Calculated properties

With ωB97M-V/SMD//B3LYP-D4, we obtain for the first transition state in the aqueous oxidation of the Ge-Si bond of Ge(SiH3)(OH)2-SiH3 (a cluster model of SiGe) by ClO⁻ (3 further explicit waters, etchant at 1 mol/L, multistep oxidation; at this point: Si-O forms) a Ge–Si(leaving group) Wiberg bond index of 0.91, an intrinsic atomic orbital partial charge on the central germanium atom of 0.83 e and an intrinsic atomic orbital (IAO) charge of the departing silicon of 0.46 e.

Calculations on the intermediate in the aqueous oxidation of the Ge-Si bond of GeH2-Si on an edge of a ten-atom cage cut from silicon and capped with H, as on a (100) face, with Si elsewhere (a cluster model of SiGe) by HO2⁻ (3 further explicit waters, etchant at 1 mol/L, multistep oxidation; at this point: with the bond whole) with ωB97M-V/SMD//B3LYP-D4 yield a Ge–Si(leaving group) Wiberg bond index of 0.43, an intrinsic atomic orbital partial charge on the central germanium atom of -0.25 e and an intrinsic atomic orbital (IAO) charge of the departing silicon of 0.52 e.

With ωB97M-V/SMD//B3LYP-D4, we obtain for the second transition state in the aqueous cleavage of the Ge-Si bond of Ge(SiH3)(OH)2-SiH3 (a cluster model of SiGe) by F⁻ with NH4⁺ (3 further explicit waters, etchant at 1 mol/L, its parts already together, associative path; at this point: Ge-Si breaks) a Ge–Si(leaving group) Wiberg bond index of 0.11, an intrinsic atomic orbital partial charge on the central germanium atom of 1.32 e and an intrinsic atomic orbital (IAO) charge of the departing silicon of -0.28 e.

With ωB97M-V/SMD//B3LYP-D4, we obtain for the first activated complex in the rupture of the Ge-Si bond of the SiGe model cluster Ge(SiH$_3$)(OH)$_2$-SiH$_3$ by the F⁻ anion in aqueous medium (no further explicit waters, etchant at 1 mol/L, associative path; at this point: Ge-F forms) a Ge–Si(leaving group) Wiberg bond index of 0.93, an intrinsic atomic orbital partial charge on the central germanium atom of 0.88 e, an intrinsic atomic orbital (IAO) charge of the departing silicon of 0.40 e and a Wiberg index of the developing Ge···F bond of 0.05.

With ωB97M-V/SMD//B3LYP-D4, we obtain for the first transition state in the aqueous cleavage of the Ge-Si bond of Ge(SiH3)(OH)2-SiH3 (a cluster model of SiGe) by water (helped by ethylenediamine) (3 further explicit waters, etchant at 1 mol/L, associative path; at this point: Ge-O forms and H transfer) a Ge–Si(leaving group) Wiberg bond index of 0.94, an intrinsic atomic orbital partial charge on the central germanium atom of 0.85 e, an intrinsic atomic orbital (IAO) charge of the departing silicon of 0.40 e and a Wiberg index of the developing Ge···O bond of 0.24.

With ωB97M-V/SMD//B3LYP-D4, we obtain for the first transition state in the aqueous oxidation of the Ge-Si bond of Ge(SiH3)(OH)2-SiH3 (a cluster model of SiGe) by H2O2 (1 further explicit water, etchant at 1 mol/L, multistep oxidation; at this point: Si-O forms and 2 H transfers) a Ge–Si(leaving group) Wiberg bond index of 0.89, an intrinsic atomic orbital partial charge on the central germanium atom of 0.78 e and an intrinsic atomic orbital (IAO) charge of the departing silicon of 0.56 e.

Calculations on the intermediate species in Ge–Si bond rupture through attack of HF$_2$⁻ on Ge(SiH$_3$)(OH)$_2$-SiH$_3$ (a molecular model of SiGe) in aqueous medium (2 further explicit waters, etchant at 1 mol/L, associative path; at this point: adduct) with ωB97M-V/SMD//B3LYP-D4 yield a Ge–Si(leaving group) Wiberg bond index of 0.94, an intrinsic atomic orbital partial charge on the central germanium atom of 0.89 e, an intrinsic atomic orbital (IAO) charge of the departing silicon of 0.40 e and a Wiberg bond order (WBO) of the new germanium–fluorine bond of 0.35.

With ωB97M-V/SMD//B3LYP-D4, we obtain for the first intermediate in the aqueous oxidation of the Ge-Si bond of Ge(OH)2F-SiH3 (a cluster model of SiGe) by HO2⁻ (3 further explicit waters, etchant at 1 mol/L, multistep oxidation; at this point: adduct) a Ge–Si(leaving group) Wiberg bond index of 0.89, an intrinsic atomic orbital partial charge on the central germanium atom of 1.34 e and an intrinsic atomic orbital (IAO) charge of the departing silicon of 0.39 e.

With ωB97M-V/SMD//B3LYP-D4, we obtain for the transition state in the aqueous oxidation of the Ge-Si bond of GeH2(SiH3)-SiH3 (a cluster model of SiGe) by HOCl (3 further explicit waters, etchant at 1 mol/L, one-step oxidation; at this point: Ge-O forms, Si-O forms, Ge-Si breaks, O-Cl breaks and H transfer) a Ge–Si(leaving group) Wiberg bond index of 0.77, an intrinsic atomic orbital partial charge on the central germanium atom of 0.01 e, an intrinsic atomic orbital (IAO) charge of the departing silicon of 0.63 e and a Wiberg index of the developing Ge···O bond of 0.11.

Calculations on the third intermediate in the aqueous oxidation of the Ge-Si bond of Ge(SiH3)(OH)2-SiH3 (a cluster model of SiGe) by H2O2 with HF (3 further explicit waters, etchant at 1 mol/L, its parts already together, multistep oxidation; at this point: with the bond broken and nothing in its place) with ωB97M-V/SMD//B3LYP-D4 yield a Ge–Si(leaving group) Wiberg bond index of 0.21, an intrinsic atomic orbital partial charge on the central germanium atom of 0.47 e and an intrinsic atomic orbital (IAO) charge of the departing silicon of 1.01 e.

With ωB97M-V/SMD//B3LYP-D4, we obtain for the second intermediate in the aqueous oxidation of the Ge-Si bond of Ge(OSiH3)3-SiH3 (a cluster model of SiGe under its native oxide) by HO2⁻ (3 further explicit waters, etchant at 1 mol/L, multistep oxidation; at this point: with the bond whole) a Ge–Si(leaving group) Wiberg bond index of 0.76, an intrinsic atomic orbital partial charge on the central germanium atom of 1.18 e and an intrinsic atomic orbital (IAO) charge of the departing silicon of 0.68 e.

Calculations on the transition state in the aqueous cleavage of the Ge-Si bond of GeH2(SiH3)-SiH3 (a cluster model of SiGe) by two HF (3 further explicit waters, etchant at 1 mol/L, its parts already together, direct path with no adduct; at this point: Ge-F forms, Ge-Si breaks and 4 H transfers) with ωB97M-V/SMD//B3LYP-D4 yield a Ge–Si(leaving group) Wiberg bond index of 0.23, an intrinsic atomic orbital partial charge on the central germanium atom of 0.57 e, an intrinsic atomic orbital (IAO) charge of the departing silicon of 0.03 e and a Wiberg index of the developing Ge···F bond of 0.43.

With ωB97M-V/SMD//B3LYP-D4, we obtain for the first TS in the Ge-Si bond-breaking reaction of HF$_2$⁻(aq) with the SiGe model cluster Ge(SiH$_3$)(OH)$_2$-SiH$_3$ (2 further explicit waters, etchant at 1 mol/L, associative path; at this point: Ge-F forms and 3 H transfers) a Ge–Si(leaving group) Wiberg bond index of 0.95, an intrinsic atomic orbital partial charge on the central germanium atom of 0.83 e, an intrinsic atomic orbital (IAO) charge of the departing silicon of 0.45 e and a Wiberg index of the developing Ge···F bond of 0.05.

Calculations on the first intermediate in the aqueous oxidation of the Ge-Si bond of Ge(GeH3)(SiH3)(OH)-SiH3 (a cluster model of SiGe) by H2O2 (3 further explicit waters, etchant at 1 mol/L, multistep oxidation; at this point: with the bond whole) with ωB97M-V/SMD//B3LYP-D4 yield a Ge–Si(leaving group) Wiberg bond index of 0.33, an intrinsic atomic orbital partial charge on the central germanium atom of 0.08 e and an intrinsic atomic orbital (IAO) charge of the departing silicon of 0.87 e.

Calculations on the first intermediate in the aqueous oxidation of the Ge-Si bond of Ge(OSiH3)(SiH3)2-SiH3 (a cluster model of SiGe under its native oxide) by HO2⁻ (3 further explicit waters, etchant at 1 mol/L, multistep oxidation; at this point: adduct) with ωB97M-V/SMD//B3LYP-D4 yield a Ge–Si(leaving group) Wiberg bond index of 0.96, an intrinsic atomic orbital partial charge on the central germanium atom of 0.33 e and an intrinsic atomic orbital (IAO) charge of the departing silicon of 0.43 e.

Calculations on the transition state in the aqueous cleavage of the Ge-Si bond of GeHF2-SiH3 (a cluster model of SiGe) by HF (3 further explicit waters, etchant at 1 mol/L, direct path with no adduct; at this point: Ge-F forms, Ge-Si breaks and 3 H transfers) with ωB97M-V/SMD//B3LYP-D4 yield a Ge–Si(leaving group) Wiberg bond index of 0.42, an intrinsic atomic orbital partial charge on the central germanium atom of 1.37 e, an intrinsic atomic orbital (IAO) charge of the departing silicon of 0.55 e and a Wiberg index of the developing Ge···F bond of 0.46.

With ωB97M-V/SMD//B3LYP-D4, we obtain for the second transition state in the aqueous oxidation of the Ge-Si bond of GeH(SiH3)(OH)-SiH3 (a cluster model of SiGe) by peracetic acid (3 further explicit waters, etchant at 1 mol/L, multistep oxidation; at this point: Ge-O forms, Ge-Si breaks, O-O breaks and 2 H transfers) a Ge–Si(leaving group) Wiberg bond index of 0.71, an intrinsic atomic orbital partial charge on the central germanium atom of 0.35 e, an intrinsic atomic orbital (IAO) charge of the departing silicon of 0.71 e and a Wiberg index of the developing Ge···O bond of 0.15.